{"formula": "CuSnO2", "sg": "C2/m", "xc": "PBEsol+DMFT", "largest lasting magnetic moment of any d shell in the paramagnetic regime [μ_B]": 0.836, "largest instantaneous d-shell moment m_inst [μ_B]": 0.936}
{"formula": "In2PbFeCl6", "sg": "R-3", "case": "-1.6% uniaxial strain along [11-20]", "xc": "MACE-MPA-0 (machine-learned potential)", "strain energy [meV atom⁻¹]": 0.384, "tension-positive uniaxial stress [GPa]": -0.252}
{"formula": "K2GeCl6", "sg": "I4/m", "xc": "MS-B86bl", "atomic volume [Å³/atom]": 30.6}
{"formula": "Zr3Co2Cu", "sg": "P4/mmm", "xc": "MACE-MPA-0 (machine-learned potential)", "Voigt–Reuss–Hill shear modulus [GPa]": 27.29, "Young's modulus E in the Hill approximation [GPa]": 76.07, "C11 [GPa]": 153.3, "C12 [GPa]": 98.74, "C13 [GPa]": 101.6, "C33 [GPa]": 166.7}
{"formula": "LaRuCrSi2", "sg": "#119", "xc": "r²SCAN", "ΔE_f [eV/atom]": -0.70}
{"formula": "Mn6Te5S", "sg": "#146", "case": "[11-20] axis strained by +1.6%, remaining dimensions unchanged", "xc": "HSE06", "magnetization M [μ_B/atom]": 0.00}
{"formula": "Sr2Cu3O5", "sg": "Immm", "xc": "r²SCAN", "electronic DOS in a window of about ±0.2 eV centered on the Fermi energy [states/eV per atom]": 0.386}
{"formula": "Co6HfZr2Si6", "sg": "C2/m", "case": "+1.8% shear strain between [010] and [001]", "xc": "GGA-PBEsol", "theoretical VBM–CBM gap [eV]": 0.00}